At the r2SCAN level, the ordered Sn0.5Ge0.25Si0.25(11-20) surface (P3m1, no. 156) (8.4 Å thick hydrogen-passivated film) shows an E_vac − E_CBM of 3.52 eV. According to r2SCAN, the CsNiCl3-type CsCdBr3(10-10) surface (slab thickness = 13.2 Å) has an E_vac − E_CBM of 2.35 eV. At the TPSS level, a 2D sheet of 4H-SnS2 (1-layer slab) shows an E_vac − E_CBM of 5.16 eV. When SnS2 (P-3m1) is measured, the electron affinity is 4.16 eV (single crystal, 300 K, slight surface contamination, possible band bending, XPS and IPES). At the LDA level, the Li1 Sb1 Se2(010) surface (Cm, no. 8) (slab thickness = 11.2 Å) shows an E_vac − E_CBM of 4.71 eV. At the PBE0@PBE level, the Cd2 S1 Te2 Zn1(010) surface (Cm, no. 8) (slab thickness = 8.8 Å) shows an E_vac − E_CBM of 3.40 eV. According to LDA, a sheet of BAs (P63/mmc) (2 layers) has an E_vac − E_CBM of 5.01 eV. At the rev-vdW-DF2 level, a 2D sheet of Ag1 Cr1 P2 Se6 (C2, no. 5) (2 layers thick) shows an E_vac − E_CBM of 4.71 eV. At the r2SCAN level, the Ge1 Hf1 O4(100) surface (Cmmm, no. 65) (slab thickness = 13.1 Å) shows an E_vac − E_CBM of 6.84 eV.